DFT results

- WO3 in Pm-3m: MN12-SX calculated band gap 1.99 eV [experiment: WO3 (P21/c): band gap = 2.7 eV (n-type)]
- IrRh3 in Pm-3m: GW (G0W0 from PBEsol) density of states within about 0.2 eV of the Fermi level 1.215 states/eV per atom, mean Fermi velocity 5.005 10⁵ m/s
- VNb3Ta2N6 in P-6m2: PBEsol bulk modulus 346 GPa
- In5AlAs6 in P3m1, -0.75% uniaxial strain along [1-100]: PET-MAD-S 1.6+D3(BJ) (machine-learned potential) lowest optical phonon at the zone centre (negative if imaginary) 28.91 cm⁻¹
- Sn2Cu5Ni in Amm2: PBEsol elastic Debye temperature 302.4 K
- AlTi2N MAX phase, under uniaxial strain of -1% in the [1-100] direction: LDA volume 12.5 Å³/atom
- AlGaInYSb4 in Pm: r²SCAN+D3(BJ) (remark: doubtful) mean electronic relative permittivity 12.00, long-wavelength refractive index (mean over directions) 3.463
- NbHfLaO6 in P-31c: HSE12+SOC calculated smallest direct gap 5.873 eV
- HfYAs in P4/nmm: SCAN density of states within about 0.2 eV of the Fermi level 0.745 states/eV per atom
- Ir3Mn in P4/mmm: MS1 (remark: not the ground state) density of states within about 0.4 eV of the Fermi level 0.935 states/eV per atom, largest spin moment on one atom 2.995 μB
- Pb4CaSe5 in I4/m: PET-OMat-S (machine-learned potential) bulk modulus 46 GPa
- Cu2Rh in C2/m: PET-OMat-S (machine-learned potential) shear modulus (Hill average) 51.79 GPa, Young's modulus (Hill average) 141.0 GPa, Poisson's ratio (Hill average) 0.361, longitudinal speed of sound in a polycrystal 4.880 km/s, transverse speed of sound in a polycrystal 2.274 km/s, elastic Debye temperature 326.7 K
- AuLaSrSTe2 in Cmcm: r²SCAN formation energy -1.58 eV/atom
- ordered Sn0.3Si0.7 in I-4m2, biaxially strained by -1% in the (001) plane: r²SCAN calculated band gap 0.00 eV
- Y3Ru2Au in P4/mmm, -1.5% uniaxial strain along [100]: PET-OMAD-S (machine-learned potential) (remark: without LO-TO splitting) highest zone-center phonon 211 cm-1
- ordered SnTe0.25Se0.25S1.5 in R3m: r²SCAN energy of mixing from Sn2SeS3 and Sn2TeS3 in the R-3m structure 4.201 meV/atom